When SiH4/HfSi(210) (Si termination, lattice parameters b < c < a) is calculated with detailed balance with unit sticking on r2SCAN+rVV10//rev-vdW-DF2 (remark: the same calculation in rev-vdW-DF2 missed its lab check on binding energies), the log10 of the desorption rate constant in s⁻¹ at 200 °C is 2.8, the log10 of the desorption rate constant in s⁻¹ at 300 °C is 5.1 and the log10 of the desorption rate constant in s⁻¹ at 400 °C is 6.7.

When a Zn atom (bonded to 4 O; 3.25 Å from the defect) at interstitial H (charge -1; as a hydroxyl; nearest metals Ga at 2.3 Å, Ga at 2.4 Å, In at 2.8 Å, In at 2.8 Å and Zn at 2.9 Å) in amorphous In-Ga-Zn oxide (In:Ga:Zn = 1:1:2) is calculated with DFT (r2SCAN) (remark: not checked against measurements; a learned potential made the glass; it may ionize in a larger cell; metals trap two of the electrons, and in HSE06 such forms are almost never as stable as charge +1; includes a lasting rearrangement of the glass; without the cell's charged background, about 0.2 eV higher per unit of positive charge; with the core hole its sign may differ), the initial-state chemical shift of the Zn 1s binding energy from its mean in the defect-free film is 0.31 eV and the Zn 1s binding energy shift without final-state effects, relative to the same atom in the absence of the defect is -0.18 eV.

When gaseous SiCl2(OMe2) (name: dichloro(dimethyl ether)silicon) is calculated with binary-encounter-Bethe (BEB) theory on G0W0 levels//ωB97X-D3(BJ) (remark: not checked against measurements), the Maxwell-averaged electron ionisation rate coefficient ⟨σv⟩ at T_e = 2 eV is 6.2e-16 m³/s, the Maxwell-averaged electron ionisation rate coefficient ⟨σv⟩ at T_e = 3 eV is 4.5e-15 m³/s, the Maxwell-averaged electron ionisation rate coefficient ⟨σv⟩ at T_e = 5 eV is 2.7e-14 m³/s and the Maxwell-averaged electron ionisation rate coefficient ⟨σv⟩ at T_e = 10 eV is 1.4e-13 m³/s.

When Al(hfac)(CH3) adsorbed on Rh(100) (hfac: hexafluoroacetylacetonate) is calculated with rev-vdW-DF2, the longest carbon-carbon bond length in the adsorbate is 1.53 Å and the length of the longest C-F bond within the adsorbed species is 1.36 Å.

When the complex formed by sulfur replacing oxygen and an oxygen vacancy (S_O–V_O) in beta-Ga2O3 (3-fold Ga-coordinated O site (mean distance 1.91 Å) and 4-fold Ga-coordinated O site (mean distance 2.01 Å), total magnetic moment 1 μB for q = +3 and 0 μB for q = +2) is calculated with DFT (r2SCAN) (remark: one charge is never the lowest (negative U); the same atoms are lower as another defect; the pair isn't bound at some charges; one charge would lose its carrier to a band; from an extrapolated curve; such values missed their lab check), the structural relaxation energy of the q = +3 state from the atomic positions of the q = +2 state is 0.84 eV and the Huang–Rhys factor for lattice relaxation after the charge-state change +2 → +3, evaluated in charge state +3 is 23.

When the transition state for conversion of NbCl5 and CH3CH2OH into Nb(CH3CH2O)Cl4 and HCl by homogeneous vapor-phase protonolysis (reaction path with spin multiplicity 1) is calculated with ωB97X-D3(BJ), the imaginary frequency ν‡ (absolute value) is 793 cm-1 and the Hirshfeld fragment charge (first reactant) is -0.04 e.

We ran LAK on r2SCAN geometries on an O atom (bonded to 3 In and 1 Zn; 3.41 Å from the defect) at interstitial H (charge +1; as a hydroxyl; nearest metals Zn at 2.3 Å, Zn at 2.6 Å, In at 2.7 Å, Ga at 2.7 Å and Zn at 2.7 Å) in a-InGaZnO4 (cooling rate 270 K/ps) (remark: such values missed their lab check; a learned potential made the glass) and found that its electric quadrupole coupling constant C_Q of the O-17 nucleus is -1.55 MHz.

We ran ωB97M-V/C-PCM//B3LYP-D4 on Ge–O bond cleavage in Ge(OH)3-OGe(OH)3 (a cluster model of GeO2) by HF2⁻ in aqueous solution (4 additional explicit water molecules, 1 M etchant, associative mechanism) (remark: this method missed its lab check; in ωB97M-V/SMD it lies below a neighboring minimum, so is no barrier from that side) and found that its Gibbs energy ΔG of transition state 2 (transfer of hydrogen) relative to the infinitely separated reactants at 25 °C is -5.9 kJ/mol.

We ran rev-vdW-DF2 on H/RhAl(110) (Al/Rh termination, O precoverage 8.9 nm⁻²) (1.01 nm² of surface per periodic cell) (remark: the surface itself rearranges; may include a further rebuilding of the surface) and found that its minimum bond length from adsorbed-species hydrogen to surface rhodium is 1.77 Å and its minimum bond length from adsorbed-species hydrogen to surface aluminum is 1.89 Å.

When the band of the rock of CH3 bonded to Si (mixed with the antisymmetric Si-C stretch of CH3 bonded to Si; the 2nd highest in wavenumber of 3 such; 2 modes per cell) at the reacting site after the step SiMe3(NMe2) → SiMe3* + NMe2* on clean Ag(111) surface (cell covering 1.2 square nanometres) is calculated with DFT (PBEsol) (remark: such values missed their lab check in r2SCAN+rVV10; the product may have lower forms), the intensity-weighted centroid of the harmonic frequencies is 699 cm-1.

We ran ωB97M-V//ωB97X-D3(BJ) on the reactant-side complex (gas-phase ligand exchange, HfH3I + AlH3 → HfH4 + AlH2I) (total electron spin 0) (remark: not checked against measurements) and found that its enthalpy minus the summed enthalpies of the isolated reactants, all at 298 K is -176.2 kJ/mol.

We ran DFT (PBEsol) on Sc on Ta's site at the 1/2⟨111⟩ edge dislocation in Ta [Im-3m] (Burgers vector 1/2⟨111⟩, line along ⟨112⟩, glide plane (110), one defect per 8.0 Å of line) and found that its bulk value of the shortest Sc bond length is 2.90 Å and its Lowdin charge of Sc, bulk is 0.31 e.

We ran DFT (r2SCAN) on the complex formed by silver replacing cadmium and chlorine replacing tellurium (Ag_Cd–Cl_Te) in cubic CdTe (charge 0, C3v symmetry, atom: the defect's Cl, with 3 Cd as neighbours) and found that its on-site force constant along the stiffest axis (all other atoms fixed) is 2.34 eV/Å², its middle eigenvalue of the on-site force-constant matrix with all other atoms held fixed is 2.28 eV/Å² and its smallest eigenvalue of the on-site force-constant matrix with all other atoms held fixed is 1.12 eV/Å².

When an ordered monolayer of the phosphonic acid C6H2F5O3P (R-PO(OH)2 → RPO3H* + H*, R = pentafluorophenyl, H* on a surface anion) on bare α-Al2O3(0001) slab is calculated with r2SCAN+rVV10 on rev-vdW-DF2 geometries (remark: this kind of calculation missed its lab check; at one density or more, protons moved, so the layer isn't quite the equation's product; at one density or more, includes a rearrangement of the surface), the surface density that minimises the energy per adsorbed molecule (2.04, 2.56 and 3.41 compared) is 2.56 molecules/nm².

When the complex formed by boron replacing silicon and magnesium replacing silicon (B_Si–Mg_Si) in 4H-CSi [P6_3mc, No. 186] (4H polytype, charge -1, spin 1, on the quasi-cubic site of Si and the quasi-cubic site of Si, about C1 symmetry, nucleus: Si with 4 C at 1.88 to 1.90 Å, 1.88 Å from the atom with the most spin) is calculated with hybrid DFT (HSE06) (remark: the ground state is unsure), the integrated spin magnetization in the atom's Voronoi volume is 0.006 electrons, the s-orbital spin population in the atom's PAW sphere is -0.004 electrons, the integrated p spin density inside the atomic PAW sphere is -0.006 electrons and the d-orbital spin population in the atom's PAW sphere is 0.011 electrons.

We ran RPBE on rescaled r2SCAN geometries on a free-standing (101) nanofilm (thickness 1.88 nm) of Al3Hf [I4/mmm, No. 139] (D0₂₂ phase, N = 21 layers, Al-terminated both sides, cut at 0.90 Å above the next Al layer, 300 K, j ∥ [1-1-1]) (remark: not checked against measurements; partly reconstructed from the ideal cut) and found that its width-normalised ballistic conductance for a chemical potential shift of -0.2 eV is 10.6 G₀/nm, its width-normalised ballistic conductance for a chemical potential shift of -0.1 eV is 9.99 G₀/nm, its width-normalised ballistic conductance for a chemical potential shift of +0.1 eV is 8.16 G₀/nm and its width-normalised ballistic conductance for a chemical potential shift of +0.2 eV is 7.31 G₀/nm.

When the complex formed by oxygen replacing phosphorus and zinc replacing gallium (O_P–Zn_Ga) in zincblende GaP [F-43m, No. 216] (charge -1, spin 1/2, about Cs symmetry, nucleus: Ga with 3 P at 2.38 to 2.39 Å, with the most spin) is calculated with r2SCAN on HSE06 geometries (remark: this charge is never the stable one), the integrated spin magnetization in the atom's Voronoi volume is 0.373 electrons.

When a Zn atom (neighbours O at 1.93, 1.94 and 2.06 Å; H at 1.74 Å; nearest metal Zn at 2.85 Å; 1.74 Å from the defect) at interstitial H (charge -1; as H on metal; nearest metals Zn at 1.7 Å, In at 1.9 Å, Zn at 2.8 Å, Zn at 3.0 Å and Zn at 3.4 Å) in amorphous In-Zn oxide (In:Zn = 2:1) is calculated with DFT (r2SCAN) (remark: such values missed their lab check; a learned potential made the glass; usually not the lowest form at this charge; includes a lasting rearrangement of the glass), the electric quadrupole interaction constant C_Q(⁶⁷Zn) is -24.8 MHz and the asymmetry η_Q of the quadrupole coupling tensor is 0.49.

When a single Fe adatom on bare AlN(10-10) is calculated with transition-state theory on r2SCAN+rVV10 (remark: this method missed its lab check on barriers; a lower route may have been missed), the k_hop per path along the easiest direction (T = 25 °C) is 6.3e+06 s⁻¹, the k_hop per path along the easiest direction (T = 100 °C) is 8.4e+07 s⁻¹, the k_hop per path along the easiest direction (T = 250 °C) is 1.6e+09 s⁻¹ and the k_hop per path along the easiest direction (T = 400 °C) is 8.4e+09 s⁻¹.

When NbN [Fm-3m] (in shear on (111) along [-1-12], other stresses relaxed) is calculated with DFT (PBEsol) (remark: the same calculation in r2SCAN missed its lab check; in r2SCAN the structure is unstable, or nearly so, even before it's strained; earlier instabilities weren't tested), the τ_ideal (true shear stress, first peak) is 27.1 GPa.

We ran one-shot HSE06 on r2SCAN+rVV10 orbitals and geometries on free-standing TiO2 in the rutile structure (P42/mnm, (110) slab, thickness = 6 cation layers) (2×1 cell with bare faces: 1 Zr substituted for Ti, 38 Å² cell, dopant layer = 2nd cation layer from the surface) (remark: not checked against measurements; the k-mesh can miss a band edge) and found that its ionisation energy at the face closer to the dopants is 8.54 eV and its E_vac − E_VBM at the far surface is 8.32 eV.

We ran rev-vdW-DF2//r2SCAN+rVV10 on the Mo(CO)6 adsorption complex on an isolated two-dimensional WS2 single layer (molecular adsorbate, areal density 0.72 nm⁻²) (remark: not checked against measurements) and found that its adsorbate binding energy E_b (more negative = stronger binding) is -0.33 eV.

We ran harmonic transition-state theory on rev-vdW-DF2 on the reaction SiBr2I2* → SiBr2I* + I* on Si-terminated TiSi(210) (axes b < c < a) (remark: this method missed its lab check on barriers; it probably has a faster way to split; no saddle, as the path falls straight to the products; further bonds break past the saddle) and found that its log10 of the reverse rate constant in s⁻¹ at 300 °C, per site at unit coverages is 4.3 and its base-10 logarithm of the reactive sticking coefficient at 300 °C is 0.0.

We ran HSE06 on r2SCAN geometries on a Zn atom (bonded to 4 O at 1.93 to 2.00 Å) in amorphous InZnO_x (In/Zn = 1/2) (defect-free quenched configuration #6) (remark: such values missed their lab check; a learned potential made the glass) and found that its electric quadrupole interaction constant C_Q(⁶⁷Zn) is -5.0 MHz.